DFT results

Calculations on an O atom (bonded to 1 In and 2 Ga at 1.87 to 2.10 Å) in amorphous In-Ga-Zn-O (In:Ga:Zn = 2:1:1) (defect-free, quenched sample 1) with r²SCAN (remark: such values missed their lab check; a learned potential made the glass) yield an electric quadrupole coupling constant C_Q of the O-17 nucleus of 4.03 MHz and an electric field gradient asymmetry parameter of 0.21.

Calculations on the reaction C2H6* → C2H5* + H* on Co/Si-terminated CoSi(100) with RPBE//rev-vdW-DF2 (remark: not checked against measurements) yield a reaction energy relative to isolated adsorbed species, without coadsorbate interactions of 0.40 eV.

With r²SCAN+rVV10, we obtain for the reaction N-H* + N-GaMe2* → (N)2GaMe* + CH4 (later ligand exchange; following N-H* + GaMe3 → N-GaMe2* + CH4; the grafted Ga is bonded to one N and one NH2 of the surface) on GaN(10-10), with one NH2 on each top Ga and one H on each top N (0.99 nm² cell) a ΔZPE‡ of -0.13 eV.

With PBEsol ΔSCF on HSE06 geometries, we obtain for an O atom (bonded to 1 Si at 1.66 Å and 2 Ga at 1.97 to 2.29 Å; 1.1 Å into the β-Ga2O3 from the interface) in a stack of a-SiO₂/β-Ga₂O₃(2̄01) (remark: atoms' shifts narrowly missed their lab check; one small model of the interface) an O 1s core-electron binding energy (CEBE) minus its mean inside the β-Ga₂O₃ of 0.06 eV, an initial-state part of the O 1s shift (relative to the mean line inside the β-Ga2O3) of -0.27 eV and a final-state (screening) part of the O 1s shift (relative to the mean line inside the β-Ga2O3) of 0.33 eV.

Calculations on a pair of neutral S and Cu atoms in vacuum (lowest electronic state found, spin-unrestricted) with scalar-relativistic r²SCAN yield a N↑ − N↓ at 0.5 Å separation of 1, a N↑ − N↓ at 0.6 Å separation of 1, a N↑ − N↓ at 0.7 Å separation of 1, a N↑ − N↓ at 0.8 Å separation of 1, a N↑ − N↓ at 0.9 Å separation of 1 and a N↑ − N↓ at 1 Å separation of 1.

With LAK on r²SCAN geometries, we obtain for a Zn atom (neighbours O at 1.93, 1.95, 2.01 and 2.07 Å; nearest metal Zn at 3.09 Å; 4.46 Å from the defect) at an O vacancy (charge +1; the missing O was bonded to 1 In, 1 Ga and 2 Zn; nearest metals Ga at 1.8 Å, In at 2.0 Å, Zn at 2.1 Å, Zn at 2.1 Å and Zn at 3.5 Å) in amorphous In-Ga-Zn oxide (In:Ga:Zn = 1:3:6) (remark: a learned potential made the glass; this form is never the stable one in HSE06) a s contribution to the local spin moment in the PAW sphere of 0.003 electrons, a p contribution to the atom's net spin in its projector augmented-wave (PAW) sphere of 0.004 electrons and a d-orbital spin population in the atom's PAW sphere of 0.002 electrons.

Calculations on gaseous ZrClBr (name: bromochlorozirconium) with ωB97M-V//ωB97X-D3(BJ) (remark: the singlet is spin-contaminated, so the true gap is probably about twice this) yield a singlet–triplet splitting ΔEST (singlet minus triplet, no ZPE) of 0.09 eV.

With PBE0-D3(BJ), we obtain for gaseous GeHEt3 a permanent electric dipole moment of 0.58 D, an energy of the highest-lying occupied molecular orbital of -7.57 eV, a theoretical HOMO/LUMO gap, ΔEH-L of 7.39 eV, a vibrational zero-point energy of 536.3 kJ/mol, a S° at T = 298 K of 436 J/(mol K) and a harmonic frequency of the mode with the highest IR intensity of 2076 cm^-1.

Calculations on Co(Ga) in beta-gallia (#12) (octahedral Ga site, neutral, 1e20 defects/cm³, 300 K, relaxation-time approximation) with r²SCAN + T-matrix and Boltzmann transport (remark: this method missed its lab check) yield a cut-off frequency below which phonon modes account for 50% of the lattice heat conduction of 2.3 THz and a phonon mean free path (MFP) at which cumulative κ reaches 50% of the total of 83 nm.

Calculations on the reaction Rh(C2H4)2(acac)* → Rh(C2H4)(acac)* + C2H4* on Rh(111) (acac: acetylacetonate) with harmonic transition-state theory on RPBE//rev-vdW-DF2 (remark: it probably has a faster way to split; DFT didn't follow the whole path) yield a log10 of the reverse rate constant in s⁻¹ at 300 °C, per site at unit coverages of 5.0 and a common logarithm of the reaction probability per molecule striking the surface from the gas at 300 °C of -15.3.

With harmonic transition-state theory on RPBE//rev-vdW-DF2, we obtain for the dissociation of adsorbed BH₂Cl into adsorbed BHCl and H on Co(0001) a base-10 logarithm of the forward reaction rate constant in s⁻¹ at 200 °C of 13.0, a base-10 logarithm of the forward reaction rate constant in s⁻¹ at 300 °C of 13.1, a base-10 logarithm of the forward reaction rate constant in s⁻¹ at 400 °C of 13.1, a log10 of the reverse rate constant in s⁻¹ at 300 °C, per site at unit coverages of 10.2 and a common logarithm of the reaction probability per molecule striking the surface from the gas at 300 °C of 0.0.

With optB88-vdW//rev-vdW-DF2, we obtain for Ru(C2H5)Cp adsorbed on Ru(10-11) (remark: the same calculation in rev-vdW-DF2 missed its lab check) a formation energy with Ru(s), CH₄(g) and H₂(g) as reference states of 5.34 eV.

With GGA-PBEsol, we obtain for the Pt adatom on single-layer 1T-HfS₂ (including any reaction with the surface) (remark: the same calculation in r2SCAN+rVV10 missed its lab check; it reacts with the surface, and a lower structure may well be missing; the program warned about an electronic state) an adatom binding energy Eb, free-atom reference (positive = bound) of 5.35 eV.

Calculations on a free-standing ZrO₂ slab (parent phase: tetragonal P42/nmc, orientation: (110), cation layers: 6) (indexed on a 3.6 × 3.6 × 5.2 Å cell, with 2 × (O replaced by NH) on each face per 26 Å² cell) with one-shot HSE06 on r²SCAN+rVV10 orbitals and geometries (remark: not checked against measurements; it may have no barrier to the lower form; sensitive to the arrangement of H; only metastable; the k-mesh can miss a band edge) yield a depth of the bulk conduction band minimum below the mean vacuum level of the two faces of 1.12 eV.

With GGA-PBEsol, we obtain for Ag at the Σ3 (110) twist grain boundary in bcc Mo (one solute atom per 0.84 nm²) (remark: only its sign in r2SCAN was checked against measurements) an effect of solute on work of separation, per solute atom, Rice-Wang (positive = cohesion-enhancing, negative = embrittling), without solute rearrangement to other surface sites of -1.27 eV.

With r²SCAN-D4//ωB97X-D3(BJ), we obtain for the gas-phase dissociative ionization e⁻ + AlH2(tBu) → AlH2⁺ + tBu + 2 e⁻ (remark: not checked against measurements) a minimum energy thermochemically required for the reaction at 0 K of 9.83 eV.

With PW6B95-D3(BJ)//ωB97X-D3(BJ), we obtain for the encounter complex of GeH₄ and SiH₂ preceding the gas-phase insertion that yields GeH₃SiH₃ (singlet) (remark: not checked against measurements) an enthalpy relative to the separated reactants at 298 K of -49.2 kJ/mol.

With rev-vdW-DF2, we obtain for CH₃I on Al/Rh-terminated RhAl(110) (remark: this method missed its lab check on binding energies) a harmonic free energy of adsorption at 10 Pa and 200 °C of 0.21 eV, a harmonic free energy of adsorption at 10 Pa and 300 °C of 0.43 eV and a harmonic free energy of adsorption at 10 Pa and 400 °C of 0.65 eV.

With HSE06//r²SCAN+rVV10, we obtain for the reaction HF(g) → HF(surface, split or whole) on α-cristobalite SiO2(101) with 4.9 single silanols per nm², after adsorbing 2.5 HF per nm² (1.63 nm² cell) (remark: not checked against measurements) an avg. reaction energy, zero to current coverage of -0.96 eV and a mean energy change of the reaction on going from 1.2 nm⁻² to this coverage of -0.96 eV.

Calculations on the reaction Al(CH3CH(CH2)CH3)3(g) + Ni(PF3)4(g) → NiAl(s) + 3 CH3C(CH2)CH3(g) + 4 PF3(g) + 3/2 H2(g) with RPBE//rev-vdW-DF2 (remark: this method missed its lab check, putting depositions too far uphill) yield a ZPE-uncorrected reaction energy (electronic energies only) of 1.56 eV, a reaction Gibbs energy at 200 °C with all gaseous species at partial pressures of 1 bar of -3.82 eV, a reaction Gibbs energy at 300 °C with all gaseous species at partial pressures of 1 bar of -4.80 eV and a reaction Gibbs energy at 400 °C with all gaseous species at partial pressures of 1 bar of -5.77 eV.

With ωB97M(2)//PBE0-D3(BJ), we obtain for the gas-phase reaction Ga(NEtMe)3 → GaH(NEtMe)2 + MeN=CHMe (remark: not checked against measurements) a ΔH‡ (298 K), one step of 162.9 kJ/mol.

With transition-state theory on r²SCAN+rVV10 with PBEsol's prefactor, we obtain for a single Co atom adsorbed at the B step edge (triangular microfacet) of Pt(111) (remark: this method missed its lab check on barriers; the slab's magnetism may be an artefact) a k_hop,down per path (T = 25 °C) of 10000 s⁻¹, a k_hop,down per path (T = 100 °C) of 520000 s⁻¹, a k_hop,down per path (T = 250 °C) of 4.4e+07 s⁻¹ and a k_hop,down per path (T = 400 °C) of 5.3e+08 s⁻¹.

With ωB97M-V/SMD//B3LYP-D4, we obtain for the third intermediate in the aqueous cleavage of the Si-O bond of SiF3-OSiH3 (a cluster model of SiO2) by water (helped by NH3) (3 further explicit waters, etchant at 1 mol/L, associative path; at this point: adduct) a Wiberg bond index of the Si–O bond to the leaving group of 0.55, a central Si atomic charge (IAO) of 1.94 e and a leaving-oxygen IAO charge of -1.01 e.

With GGA-PBEsol, we obtain for randomly placed Al atoms on Ta sites in tantalum mononitride (#187) (2.9 per 100 lattice sites, or 6% of the Ta sites) a d_min(Al–Al) of 4.03 Å, a shortest Al–Ta distance of 2.81 Å, a shortest Al–N distance of 2.16 Å, a d_min(Ta–Ta) of 2.85 Å, a shortest Ta–N distance of 2.18 Å and a d_min(N–N) of 2.81 Å.

With optB88-vdW//rev-vdW-DF2, we obtain for the splitting of adsorbed cyclo[CH(SiI₂)CHCHCHCH] into surface-bound Cp and SiI₂ fragments on the PtSi(011) slab terminated by silicon (cell edges b < a < c) (remark: not checked against measurements) a reaction energy relative to isolated adsorbed species, without coadsorbate interactions of 0.58 eV.

With rev-vdW-DF2, we obtain for surface decomposition of CH₂NH* to CHNH* + H* on the Al termination of RuAl(100) a carbon-hydrogen distance in the activated complex (bond being broken) of 1.66 Å, an absolute value of the transition-state imaginary frequency, frozen slab of 679 cm^-1, a net adsorbate charge at the transition state from Bader analysis of -1.61 e and a ΔE_ZPE‡ for the forward reaction of -0.14 eV.

Calculations on Ge(Zr) in zirconium disilicide (#63) with GGA-PBEsol (remark: not checked against measurements) yield a formation energy relative to the most stable Ge site in the extreme Zr-rich limit, where a native defect has zero formation energy of 5.41 eV, a formation energy relative to the most stable Ge site in the extreme Si-rich limit, where a native defect has zero formation energy of 0.00 eV and an E_f − E_f,min for Ge sites at mid-range chemical potentials of 2.67 eV.

Calculations on polar orthorhombic (Pca21) Hf0.5Zr0.5O2 with Y on 6.25% of the cation sites and compensating vacancies on 1.56% of the O sites ((001) film at -2% biaxial strain, one quasi-random Hf15Zr15Y2O63 cell, lowest unconstrained path found for polarization reversal in 32 formula units) with HSE06 on r²SCAN+rVV10 geometries yield a theoretical band gap Eg (at the transition state) of 5.1 eV.

Calculations on the gas-phase dissociative ionization e⁻ + MeOH → CH2OH⁺ + H + 2 e⁻ (parent molecule: methanol) with r²SCAN-D4//ωB97X-D3(BJ) yield a minimum energy thermochemically required for the reaction at 0 K of 11.59 eV.

Calculations on Pca2₁ ZrO₂ with Sr on 3.12% and Mo on 3.12% of the cation sites (stress-free, one quasi-random Zr30SrMoO64 cell) with GGA-PBEsol (remark: not checked against measurements) yield an a lattice parameter of 5.270 Å, a unit-cell edge b of 5.064 Å and a lattice parameter c of 5.087 Å.

Calculations on an F atom (in F4W; bonded to W; F-W 1.83 Å) of reacted WF6 (split into F4W (on Al and N) and 2 × F (on Al)) on pristine AlN (101̄0) facet (coverage 1.08 per nm²) with HSE06 ΔSCF on r²SCAN+rVV10 geometries (remark: its lab check passed, but had no case like this; other products may be lower) yield an EB(F 1s) (adsorbate-free surface E_vac = 0, calibrated to one experimental line) of 689.31 eV.

With ωB97X-D3(BJ), we obtain for gaseous GaHBr2⁻ (doublet, anion of: dibromohydridogallium) a Hirshfeld atomic charge of Ga of 0.01 e, a Hirshfeld atomic charge of H of -0.18 e, a per-atom Br Hirshfeld charge of -0.41 e, a Hirshfeld spin population ρ_spin(Ga) of 0.70, a Hirshfeld spin population ρ_spin(H) of 0.11 and a Hirshfeld atomic spin population of each Br of 0.10.